InLi$_{8}$O$_{6}$ (R-3) / DFT-r2SCAN / formation energy: -1.9 eV per atom
Cs11K3 (Immm) / DFT-r2SCAN / calculated band gap: 0.0 eV
NaAlH3 (Imm2) / r²SCAN shifted to the HSE06 gap / refractive index at long wavelengths: 1.80 / electronic permittivity: 3.23 / refractive index at 589 nm: 1.87 / birefringence at long wavelengths: 0.121 / birefringence at 589 nm: 0.148 / Abbe number: 14
RePm$_{6}$O$_{12}$ (R-3) / DFT-r2SCAN / electron density of states mass: 6.7 m_e / effective density of conduction states at 300 K: 4.3e+20 per cm³ / distance to the next conduction band of its spin: 0.00 eV / distance to the conduction bottom of the other spin: 0.32 eV / hole mass: 14 m_e / hole density of states mass: 11 m_e
W2Mn5AlB2 (P4/mbm) / DFT-r2SCAN / mean Bader charge (W): 0.48 e / mean Bader charge (Mn): -0.05 e / mean Bader charge (Al): 1.31 e / mean Bader charge (B): -1.00 e
ZnPtNiTa (F-43m) / DFT-r2SCAN / calculated band gap: 0.0 eV
Fr2HfS3 (Cmcm) / r²SCAN+rVV10 / mean Bader basin volume (Fr): 42.8 Å³ / mean Bader basin volume (Hf): 13.6 Å³ / mean Bader basin volume (S): 35.0 Å³
C$_{22}$H$_{24}$O$_{16}$Sm$_{2}$ (P-1) / r²SCAN+rVV10 shifted to the HSE06 gap (remark: 4f levels left out) / onset of direct absorption at 1 per μm: 4.65 eV / calculated onset above band gap: 0.11 eV / onset of direct absorption at 10 per μm: 4.68 eV / direct absorption at 589 nm: 0.00 per μm / efficiency of an ideal solar cell 0.5 μm thick by direct absorption: 0.0 %
Rh$_{5}$VTi$_{6}$ (Cmmm) / DFT-r2SCAN (remark: metallic, and in good metals electrons carry most of the heat) / bulk over shear modulus: 3.34 / longitudinal sound speed: 5.86 km/s / transverse sound speed: 2.71 km/s / mean sound speed: 3.05 km/s / Debye temperature: 372 K / minimum lattice thermal conductivity: 1.0 W/(m K)
In$_{11}$Ba (I4$_{1}$/amd) / DFT-r2SCAN / plasma frequency: 3.92 eV / rms Fermi velocity: 6.07 ×10⁵ m/s / resistivity times mean free path: 22.0 ×10⁻¹⁶ Ω m² / lowest plasma frequency: 3.83 eV / highest plasma frequency: 4.10 eV / resistivity times mean free path along best axis: 20.4 ×10⁻¹⁶ Ω m²
Hf4Ni3Ir (Pmm2), 193Ir Mössbauer spectrum / DFT-r2SCAN / isomer shift against Ir metal (Ir): 2.32 mm/s
AlVRh$_{2}$ (P4/mmm) / DFT-r2SCAN / magnetic moment: 0.0 μB per atom
La3In3Ga (C2/m) / DFT-r2SCAN / mean Bader charge (La): 1.29 e / mean Bader charge (In): -1.03 e / mean Bader charge (Ga): -0.80 e
CH3N2ORb (Pbca) / DFT-HSE06 / calculated least direct gap: 5.95 eV / calculated band gap with spin-orbit coupling: 5.95 eV
TiCeCsS$_{4}$ (P2$_{1}$/m) / r²SCAN+rVV10 shifted to the HSE06 gap / refractive index at long wavelengths: 2.09 / electronic permittivity: 4.35 / refractive index at 589 nm: 2.16 / birefringence at long wavelengths: 0.108 / birefringence at 589 nm: 0.135 / Abbe number: 21
Sc2TaRu3 (Cmmm) / DFT-r2SCAN / mean Bader charge (Sc): 1.52 e / mean Bader charge (Ta): 1.24 e / mean Bader charge (Ru): -1.42 e
C6H12N2O6P2Zn2 (P21/c) / r²SCAN+rVV10 shifted to the HSE06 gap / onset of direct absorption at 1 per μm: 7.07 eV / calculated onset above band gap: 0.01 eV / onset of direct absorption at 10 per μm: 7.26 eV / direct absorption at 589 nm: 0.00 per μm / efficiency of an ideal solar cell 0.5 μm thick by direct absorption: 0.0 %
ErFeO3 (Pnma) / r²SCAN+U / nearest neighbours (Fe–O): 2.00 Å / nearest neighbours (Er–O): 2.20 Å
Ag3TcBr2F6 (C2/m) / DFT-r2SCAN / formation energy: -1.5 eV per atom
NiAg$_{2}$Cl$_{4}$ (Cmmm) / r²SCAN+U / nearest neighbours (Ni–Cl): 2.43 Å / nearest neighbours (Ag–Cl): 2.75 Å
Sc$_{6}$AsSe$_{5}$ (C2/m) / DFT-r2SCAN / elastic constant (C44): 66.1 GPa / elastic constant (C55): 64.1 GPa / elastic constant (C66): 48.6 GPa / elastic constant (C15): -21.8 GPa / elastic constant (C25): 22.0 GPa / elastic constant (C35): -0.3 GPa
AgRh$_{4}$Y (F-43m) / DFT-r2SCAN / electrons per atom (filled shells, Y 4d): 2.0 / band centre from the Fermi level (filled shells, Y 4d): -2.39 eV / electrons per atom (filled shells, Rh 4d): 8.3 / band centre from the Fermi level (filled shells, Rh 4d): -2.33 eV / electrons per atom (filled shells, Ag 4d): 9.8 / band centre from the Fermi level (filled shells, Ag 4d): -4.21 eV
Ga$_{3}$MgSr$_{2}$Ge$_{4}$ (P-4m2) / DFT-r2SCAN / quadrupole coupling size (Mg): 1.70 MHz / highest NQR line (Mg): 0.509 MHz
NiPt6Cu (C2/m) / DFT-r2SCAN / sizes of spin moments (with spin-orbit coupling, Ni): 1.00 μB / sizes of spin moments (with spin-orbit coupling, Pt): 0.21 μB / net spin moment (with spin-orbit coupling): 2.19 μB per formula unit
Sc (scandium) (P6$_{3}$/mmc) / DFT-r2SCAN / permittivity at 633 nm (ε1): -2.2 / permittivity at 633 nm (ε2): 15
Sr5Ga5Bi (P-6m2) / DFT-r2SCAN / states at the Fermi level per eV per atom of its element (Sr 4d): 0.12 / states at the Fermi level per eV per atom of its element (Ga 4s): 0.014 / states at the Fermi level per eV per atom of its element (Ga 4p): 0.11 / states at the Fermi level per eV per atom of its element (Bi 6s): 0.034 / states at the Fermi level per eV per atom of its element (Bi 6p): 0.037
WCs$_{3}$S$_{4}$ (Pnma) / r²SCAN+rVV10 / magnetic moment: 0.0 μB per atom
ordered ScIn$_{0.5}$Ga$_{0.5}$ (Pmma) / DFT-r2SCAN / quadrupole coupling size (Ga): 6.29 MHz / highest NQR line (Ga): 3.35 MHz
GaFe$_{3}$Sc$_{2}$ (R-3m) / DFT-r2SCAN (remark: metallic, and in good metals electrons carry most of the heat) / bulk over shear modulus: 1.53 / longitudinal sound speed: 5.82 km/s / transverse sound speed: 3.44 km/s / mean sound speed: 3.81 km/s / Debye temperature: 458 K / minimum lattice thermal conductivity: 1.2 W/(m K)
(NH$_{4}$)$_{2}$C$_{8}$O$_{4}$F$_{4}$ (C2/m) / r²SCAN+rVV10 / elastic constant (C44): 2.9 GPa / elastic constant (C55): 19.9 GPa / elastic constant (C66): 2.5 GPa / elastic constant (C15): -5.6 GPa / elastic constant (C25): -1.9 GPa / elastic constant (C35): -2.1 GPa
Co$_{3}$MnTi$_{2}$ (Cmmm) / DFT-r2SCAN / site moments (Ti): -0.44 μB / site moments (Mn): 3.48 μB
Rb$_{4}$HI$_{2}$Cl (P2/m) / r²SCAN+rVV10 / hole mass (along b): 4.2 m_e / hole mass (at 17° from c): 27 m_e